Simulation summary

Task: estimate the PBEsol result for the (10-11) surface plane of Ti3In2 (space group R-3m, rhombohedral) (film thickness 7.8 Å).
Answer: surface energy 1.65 J/m²

Q: What does PBEsol give for the (11-20) surface of Pt2AgCu4 (space group R3m) (6.7 Å film)?
A: The surface energy is 1.90 J/m².

Task: estimate the r2SCAN result for the (1 0 1) surface plane of Ca5Ag4Zn (space group P4/mmm, tetragonal) (film thickness 14.3 Å).
Answer: surface energy 0.84 J/m²

Q: What does r2SCAN+rVV10 give for the (10-11) surface plane of In2Se (indium(I) selenide) (space group P-3m1, trigonal) (film thickness 8.9 Å) (remark: doubtful: it includes the strain energy of another functional's geometry)?
A: The surface energy is 0.46 J/m².

Q: What does rev-vdW-DF2 give for the (1 0 0) surface plane of BaAl2S4 (barium thioaluminate) (space group P4/nbm, tetragonal) (film thickness 7.7 Å) (remark: doubtful: it includes the strain energy of another functional's geometry)?
A: The surface energy is 0.37 J/m².

Q: What does HSEsol give for the (0 1 0) surface plane of Au2Ag7Ga2 (space group C2/m, monoclinic) (film thickness 4.0 Å) (remark: doubtful: it includes the strain energy of another functional's geometry)?
A: The surface energy is 1.16 J/m².

Task: estimate the PET-OMAD-S (machine-learned potential) result for the (11-20) surface plane of Ga4AlN2As3 (space group R3m, rhombohedral) (film thickness 3.7 Å).
Answer: surface energy 0.21 J/m²

Q: What does PBEsol give for the (010) surface of La6SbTe3S2 (space group C2/m) (6.5 Å film)?
A: The surface energy is 0.91 J/m².

Task: estimate the HSE03 result for the (1 0 0) surface plane of TiV5 (space group Cmmm, orthorhombic) (film thickness 10.8 Å) (remark: doubtful: it includes the strain energy of another functional's geometry).
Answer: surface energy 2.47 J/m²

Q: What does LDA give for the (1 1 0) surface plane of RuPdGa2 (space group P4/mmm, tetragonal) (film thickness 6.5 Å) (remark: doubtful: it includes the strain energy of another functional's geometry)?
A: The surface energy is 1.75 J/m².

Task: estimate the SevenNet-l3i5 (machine-learned potential) result for the (1 0 0) surface plane of Hf2PtGa2 (space group C2/m, monoclinic) (film thickness 9.0 Å).
Answer: surface energy 1.45 J/m²

Task: estimate the HSE06 result for the (0 1 0) surface plane of Ca2ScBiO6 (space group P21/c, monoclinic) (film thickness 11.5 Å).
Answer: surface energy 1.25 J/m²